According to WC, In8Al2P8BiSb (space group Pm) has a calculated bandgap of 0.00 eV. At the MACE-MPA-0 (machine-learned potential) level, Cd3SnS2Se2 (space group Pmm2) (remark: without LO-TO splitting) shows a highest-frequency Γ mode without LO–TO splitting of 194 cm⁻¹. At the HISS level, the Sc-Rh-Sn-Al compound ScRhSnAl4 (space group P4/mmm) (biaxial ε_∥ = -0.5%, (100) plane) shows a calculated bandgap of 0.00 eV. According to MACE-MPA-0 (machine-learned potential), yttrium lanthanum oxide (YLa3O6) (space group R-3) has a Voigt–Reuss–Hill shear modulus of 44.04 GPa, a VRH Young's modulus of 112.4 GPa, a C11 of 188.4 GPa, a C12 of 82.98 GPa, a C13 of 42.91 GPa and a C33 of 97.34 GPa. At the PET-OMAD-S (machine-learned potential) level, Y2ScInN4 (space group Cmmm) shows a lowest optical-branch frequency at the BZ center (negative for an imaginary mode) of 92.31 cm⁻¹. At the r²SCAN level, tantalum aluminum carbide (Ta5Al2C3) (space group R-3m) (lattice parameters set to Ta5Ga2C3 values) shows a ⟨d_NN⟩ of 2.312 Å and a mean bond length between the Al site and its 12 nearest neighbours of 2.960 Å. According to PET-OMat-S (machine-learned potential), iron cobalt silicide (Fe2Co2Si) (space group R-3m) has an E_f of -0.28 eV/atom. At the HSE06+D3 level, Br3F (space group Cmc2_1) (at p = 4 GPa) shows a longest Br–X distance (X = first-shell neighbor) of 2.678 Å and a ΔV/V of -25.55 %. According to HSE12s, Au2NiSn (space group P4/mmm) has a near-Fermi-level density of states (DOS, window half-width ≈ 0.2 eV) of 0.386 states/eV per atom. According to HSE06, the Cu-Ni-Sn compound Cu2Ni3Sn2 (space group Cm) (shear strain of +4.5% between the [100] and [010] directions) has a near-Fermi-level density of states (DOS, window half-width ≈ 0.2 eV) of 0.440 states/eV per atom, a strain energy per atom of 1.772 meV per atom and a τ_shear of 0.876 GPa. According to AM05, chalcopyrite AgAlS2 (space group I-42d) has an E_f of -0.75 eV/atom. According to r2SCAN+D3(BJ)-ATM, the Ta-Au compound TaAu5 (space group Cmmm) has a near-Fermi-level density of states (DOS, window half-width ≈ 0.2 eV) of 0.654 states/eV per atom. At the DD-RSH-CAM level, Cu2ZnCdGa2S6 (space group P1) ((001) plane strained biaxially by +2.4%, remaining dimensions unchanged) shows a calculated bandgap of 2.07 eV. According to PBEsol, Zn8S5Se2Te (space group P3m1) (biaxial ε_∥ = +0.75%, (0001) plane) has a median optical transition energy E_med of 5.470 eV, a strain energy per atom of 0.770 meV per atom and an average of the two in-plane principal stresses (tension taken as positive) of 1.039 GPa. At the CHGNet 0.3.0 (machine-learned potential) level, the Nb-Ni compound Nb3Ni4 (space group I4/mmm) (biaxial ε_∥ = -0.75%, (110) plane) shows a strain energy per atom of 1.171 meV per atom and an average of the two in-plane principal stresses (tension taken as positive) of -1.796 GPa. According to r²SCAN, potassium lithium tin iodide (KLiSn4I10) (space group I422) has a lattice parameter a of 8.845 Å, a c lattice constant of 15.84 Å, a mass density of 4.797 g/cm³ and a ⟨d_NN⟩ of 3.084 Å.